First-principles data

At the r²SCAN level, a Cu_i-Al_Hf pair in monoclinic HfO2 (space group P21/c) (charge 0) shows a Bader effective charge of an individual O atom at a distance of 3.1 Å from the defect center of -1.30 e, a Bader effective charge of an individual Hf atom at a distance of 3.1 Å from the defect center of 2.64 e, a Bader effective charge of an individual Hf atom at a distance of 3.3 Å from the defect center of 2.66 e, an average Bader charge of 2 Hf atoms 3.4 Å from the defect center of 2.65 e, a Bader effective charge of an individual Hf atom at a distance of 3.5 Å from the defect center of 2.64 e and a Bader effective charge of an individual Hf atom at a distance of 3.6 Å from the defect center of 2.66 e.